When a Ga atom (bonded to 4 O at 1.85 Å) in amorphous In-Ga oxide (In:Ga = 1:5) (defect-free, quenched sample 2) is calculated with LAK on r2SCAN geometries (remark: such values missed their lab check; a learned potential made the glass), the nuclear quadrupole coupling constant C_Q of ⁷¹Ga is 16.7 MHz.

We ran DFT (PBEsol) on the band of the antisymmetric C-H stretch of CH2 bonded to C and Si (mixed with the antisymmetric C-H stretch of CH2 bonded to two C; one mode per cell) at the reacting site after the step O-H* + Si(nPr)(OMe)3 → O-Si(nPr)(OMe)2* + MeOH on amorphous SiO$_2$ with 4.1 OH/nm² (1.5 nm² cell) (remark: one small patch, and a learned potential made the glass; the product may have lower forms) and found that its d$_{avg}$ of the bonds involved in the stretching mode is 1.109 Å.

When a Mg substitutional in cubic Mo (Im$\bar{3}$m, no. 229) is calculated with r2SCAN meta-GGA, the relaxation volume V$_{rel}$ calculated with a supercell of 216 lattice sites is 0.7 Å3, the minimum interatomic distance between the defect atom and Mo is 2.78 Å and the Bader net charge of the magnesium atom forming the defect is 1.57 e.

When a substrate-free Hf$_{0.5}$Zr$_{0.5}$O$_2$ film with a thickness of 8 cation layers, cut parallel to the (101) plane of the polar Pca21 crystal (polar axis c, Hf and Zr in alternate planes, with 2 × (O replaced by 2 F) on each face per 37 Å² cell) is calculated with r2SCAN+rVV10 (remark: not checked against measurements; it may have no barrier to the lower form; only metastable), the effective coordination number in cation layer 7, counted from the positively polarized surface is 6.8 and the effective coordination number in cation layer 8, counted from the positively polarized surface is 5.3.